ordered Zr₀.₅Ti₀.₅Al₃ (P4/nmm, #129), superlattice, 2/2 stacking; EAM (force field); isotropic shear modulus μ (Hill approximation): 11.83 GPa; Hill-averaged Young's modulus: 33.42 GPa; polycrystalline Poisson's ratio ν (Hill average): 0.413; longitudinal sound velocity v_l (polycrystalline): 4.755 km s⁻¹; polycrystalline transverse sound velocity: 1.829 km s⁻¹; θ_D from the mean sound velocity: 237.1 K
Fe₃CuSb₄Te₄ (Pm, #6); GGA-PBEsol (remark: not the ground state); net magnetization: 0.58 μB per atom
ZnGaPO (Pmc2₁, #26); r²SCAN; density of states within about 0.4 eV of the Fermi energy: 0.095 states/eV per atom
ordered Sc₀.₅In₀.₅N (Cmmm, #65), superlattice, 1/1 stacking; G0W0+BSE; optical reflectivity at a wavelength of 589 nm: 20.75 %; refractive index at a wavelength of 589 nm: 2.674
BaNi2Ga (R-3m); GGA-PBEsol; volume: 20.4 A^3/atom
ZrIn3 (I4/mmm); r²SCAN; lattice constant a: 4.327 Å; c-axis length: 19.08 Å; density: 8.102 g/cm^3; mean nearest-neighbor separation: 3.060 Å; mean Zr–neighbor distance (12 nearest neighbors): 3.167 Å
ordered Hf₀.₅Ti₀.₅Cl₃ (P3̄1m, #162); EV93; density of states within about 0.4 eV of the Fermi energy: 0.451 states/eV per atom
germanium phosphide (GeP), isolated sheet, bilayer, one layer rotated by 180°, P directly above Ge; HSE06+D3 (remark: doubtful); ionisation energy: 5.67 eV